formula, system, theory, remark, result
the reaction Ir(CH3CH(CH2)CH3)(CO)3* + H* → Ir(CO)3* + CH3CH(CH3)CH3* on Al/Ir-terminated IrAl(110), -, r²SCAN+rVV10//rev-vdW-DF2, this method puts whole depositions too far uphill, "reaction energy E_rxn, non-interacting separate adsorbates 0.00 eV"
reaction of adsorbed RuOF4 with adsorbed AlH3 to form adsorbed AlH3F and RuOF3 on Ru(0001), -, rev-vdW-DF2, this method puts whole depositions too far uphill, "reaction energy E_rxn, non-interacting separate adsorbates -2.28 eV"
amorphous HfO2 with 6.7 OH per nm², "reaction C4H12NSi* + H2 → C4H13NSi + H* at a full inhibitor layer of bis(dimethylamino)dimethylsilane (bound by SiMe2(NMe2)2 + H* → SiC4H12N* + C2H7N; 1.7 per nm²), 1.19 nm² cell", optB88-vdW//r²SCAN+rVV10, r2SCAN+rVV10 missed its lab check on layers' densities and losses; one patch of a glass that a learned potential made, "ΔE, separated reactants → separated products 2.14 eV"
a-SiO2 with an OH site density of 4.1 sites/nm², "reaction O-H* + AlMe2(OiPr) → O-AlMe2* + iPrOH (AlMe2(OiPr) = isopropoxodimethylaluminium) at a full inhibitor layer of bis(dimethylamino)dimethylsilane (bound by SiMe2(NMe2)2 + H* → SiC4H12N* + C2H7N; 2.1 per nm²), simulation cell cross-section 1.45 nm²", HSE06-D3(BJ)//r²SCAN+rVV10, not checked against measurements; one patch of a glass that a learned potential made; the slab has a lower form, "final-state energy with products adsorbed, relative to reactants at infinite separation -1.27 eV; ΔE, separated reactants → separated products -0.43 eV"